DFT results

- As4P2Sr3Tl6 (P-1, no. 2): DFT (LDA) (remark: doubtful: it includes the strain energy of another functional's geometry) mixing energy relative to SrTl2As2 and SrTl2P2 in the R-3m structure 1.127 meV per atom